{"formula": "LaCu7O12", "sg": "Im-3", "xc": "r2SCAN+U", "computed energy band gap [eV]": 0.60}
{"formula": "Hf3Ir4Al8", "sg": "Fm-3m, no. 225", "xc": "DFT-HSE06", "computed energy band gap [eV]": 0.00}